Simulation summary

Crystal & Symmetry & Functional & Result \\
\hline
Pb(HF$_2$)F$_3$ & No. 15 & r2SCAN+rVV10 & electron occupation of the 6s subshell per lead atom 0.8; barycentre of the filled part of the Pb 6s band referenced to the valence band edge E$_v$ -5.99 eV; electron occupation of the 6p subshell per lead atom 0.6; barycentre of the filled part of the Pb 6p band referenced to the valence band edge E$_v$ -2.73 eV; electron occupation of the 1s subshell per hydrogen atom 0.3; barycentre of the filled part of the H 1s band referenced to the valence band edge E$_v$ -5.50 eV \\
Nb$_2$V$_4$Zn$_3$C$_3$ & No. 15 & DFT (r2SCAN) & electron occupation of the 4d subshell per niobium atom 4.3; normalized first moment of the occupied Nb 4d projected density of states about E$_F$ -2.77 eV; electron occupation of the 3d subshell per vanadium atom 4.0; normalized first moment of the occupied V 3d projected density of states about E$_F$ -2.51 eV; electron occupation of the 3d subshell per zinc atom 9.9; normalized first moment of the occupied Zn 3d projected density of states about E$_F$ -7.21 eV \\
C$_6$H$_{17}$Cl$_3$GeO$_2$P$_2$ & No. 2 & r2SCAN+rVV10 & electron occupation of the 2p subshell per carbon atom 3.5; barycentre of the filled part of the C 2p band referenced to the valence band edge E$_v$ -5.09 eV; electron occupation of the 3p subshell per phosphorus atom 1.7; barycentre of the filled part of the P 3p band referenced to the valence band edge E$_v$ -5.47 eV; electron occupation of the 2p subshell per oxygen atom 5.0; barycentre of the filled part of the O 2p band referenced to the valence band edge E$_v$ -3.92 eV \\
Y4ScCu5 & P4/mmm & DFT (r2SCAN) & electron occupation of the 4d subshell per yttrium atom 2.3; normalized first moment of the occupied Y 4d projected density of states about E$_F$ -2.00 eV; electron occupation of the 3d subshell per scandium atom 1.9; normalized first moment of the occupied Sc 3d projected density of states about E$_F$ -1.83 eV; electron occupation of the 3d subshell per copper atom 9.7; normalized first moment of the occupied Cu 3d projected density of states about E$_F$ -3.20 eV \\
BaRh$_2$Ge$_2$ & No. 14 & DFT (r2SCAN) & electron occupation of the 5p subshell per barium atom 6.0; normalized first moment of the occupied Ba 5p projected density of states about E$_F$ -13.69 eV; electron occupation of the 4d subshell per rhodium atom 8.5; normalized first moment of the occupied Rh 4d projected density of states about E$_F$ -2.76 eV; electron occupation of the 4s subshell per germanium atom 1.5; normalized first moment of the occupied Ge 4s projected density of states about E$_F$ -9.04 eV \\
C$_{14}$H$_{16}$O$_4$S & No. 2 & r2SCAN+rVV10 & electron occupation of the 2p subshell per carbon atom 2.7; barycentre of the filled part of the C 2p band referenced to the valence band edge E$_v$ -5.28 eV; electron occupation of the 1s subshell per hydrogen atom 0.7; barycentre of the filled part of the H 1s band referenced to the valence band edge E$_v$ -5.26 eV; electron occupation of the 2p subshell per oxygen atom 4.4; barycentre of the filled part of the O 2p band referenced to the valence band edge E$_v$ -4.66 eV \\
Li$_8$N$_2$Te & No. 109 & DFT (r2SCAN) & electron occupation of the 2p subshell per nitrogen atom 5.0; barycentre of the filled part of the N 2p band referenced to the valence band edge E$_v$ -0.97 eV; electron occupation of the 5s subshell per tellurium atom 1.7; barycentre of the filled part of the Te 5s band referenced to the valence band edge E$_v$ -10.91 eV; electron occupation of the 5p subshell per tellurium atom 5.2; barycentre of the filled part of the Te 5p band referenced to the valence band edge E$_v$ -2.58 eV \\
K$_3$OBr & No. 127 & r2SCAN+rVV10 & electron occupation of the 3p subshell per potassium atom 6.0; barycentre of the filled part of the K 3p band referenced to the valence band edge E$_v$ -14.01 eV; electron occupation of the 2p subshell per oxygen atom 5.4; barycentre of the filled part of the O 2p band referenced to the valence band edge E$_v$ -0.50 eV; electron occupation of the 4p subshell per bromine atom 5.7; barycentre of the filled part of the Br 4p band referenced to the valence band edge E$_v$ -4.15 eV \\
Fe$_3$Ni$_4$Zn & No. 47 & DFT (r2SCAN) & electron occupation of the 3d subshell per iron atom 6.7; normalized first moment of the occupied Fe 3d projected density of states about E$_F$ -3.19 eV; electron occupation of the 3d subshell per nickel atom 8.9; normalized first moment of the occupied Ni 3d projected density of states about E$_F$ -2.27 eV; electron occupation of the 3d subshell per zinc atom 10; normalized first moment of the occupied Zn 3d projected density of states about E$_F$ -7.48 eV \\
TiNiGa & No. 194 & DFT (r2SCAN) & electron occupation of the 3d subshell per titanium atom 2.9; normalized first moment of the occupied Ti 3d projected density of states about E$_F$ -1.98 eV; electron occupation of the 3d subshell per nickel atom 8.8; normalized first moment of the occupied Ni 3d projected density of states about E$_F$ -2.21 eV; electron occupation of the 4s subshell per gallium atom 1.2; normalized first moment of the occupied Ga 4s projected density of states about E$_F$ -7.17 eV \\
La3Ru2Cu & P4/mmm & DFT (r2SCAN) & electron occupation of the 3d subshell per copper atom 9.7; normalized first moment of the occupied Cu 3d projected density of states about E$_F$ -3.07 eV \\
Sc$_4$GeSe$_3$ & No. 139 & DFT (r2SCAN) & electron occupation of the 3d subshell per scandium atom 1.9; normalized first moment of the occupied Sc 3d projected density of states about E$_F$ -3.17 eV; electron occupation of the 4s subshell per germanium atom 1.4; normalized first moment of the occupied Ge 4s projected density of states about E$_F$ -8.97 eV; electron occupation of the 4p subshell per germanium atom 3.4; normalized first moment of the occupied Ge 4p projected density of states about E$_F$ -2.34 eV \\
Rb3LaPu2S6 & C2/m & r2SCAN+rVV10 & electron occupation of the 4p subshell per rubidium atom 6.0; barycentre of the filled part of the Rb 4p band referenced to the valence band edge E$_v$ -11.44 eV; electron occupation of the 5d subshell per lanthanum atom 1.7; electron occupation of the 4f subshell per lanthanum atom 0.2; barycentre of the filled part of the La 4f band referenced to the valence band edge E$_v$ -2.19 eV; electron occupation of the 6d subshell per plutonium atom 2.0 \\
YIr2Ga5 & Immm & DFT (r2SCAN) & electron occupation of the 4d subshell per yttrium atom 1.9; normalized first moment of the occupied Y 4d projected density of states about E$_F$ -2.76 eV; electron occupation of the 5d subshell per iridium atom 8.1; normalized first moment of the occupied Ir 5d projected density of states about E$_F$ -3.07 eV; electron occupation of the 4s subshell per gallium atom 1.0; normalized first moment of the occupied Ga 4s projected density of states about E$_F$ -7.00 eV \\
Pd$_6$Ag$_5$Te & No. 71 & DFT (r2SCAN) & electron occupation of the 4d subshell per palladium atom 9.4; normalized first moment of the occupied Pd 4d projected density of states about E$_F$ -2.54 eV; electron occupation of the 4d subshell per silver atom 9.9; normalized first moment of the occupied Ag 4d projected density of states about E$_F$ -4.37 eV; electron occupation of the 5s subshell per tellurium atom 1.7; normalized first moment of the occupied Te 5s projected density of states about E$_F$ -12.88 eV \\
Hf4Mn3Ru & P4/mmm & DFT (r2SCAN) & electron occupation of the 5d subshell per hafnium atom 3.1; normalized first moment of the occupied Hf 5d projected density of states about E$_F$ -2.16 eV; electron occupation of the 3d subshell per manganese atom 5.9; normalized first moment of the occupied Mn 3d projected density of states about E$_F$ -1.59 eV; electron occupation of the 4d subshell per ruthenium atom 7.4; normalized first moment of the occupied Ru 4d projected density of states about E$_F$ -2.49 eV \\